Computed values

ωB97X-D3(BJ) run on transition state of the gas-phase reaction HfCp2Cl2 + cyclo[CH2SiH2CH2SiH2] → Hf(CH2SiH2CH2SiH2(cyclo[CHCHCHCHCH]))CpCl2, singlet path; second reactant: a molecular model of a carbosilane ring of two Si; surface modeled: a low-k organosilicate (remark: another of the model's groups binds in the highest saddle, which may lie too low) finished: MBO of the extra Hf–Si bond between the two reactants = 0.31, r(C–Si) for the extra bond linking the two reactants = 2.39 Å, MBO of the extra C–Si bond between the two reactants = 0.30, total Hirshfeld charge of the reactant 1 fragment = -0.01 e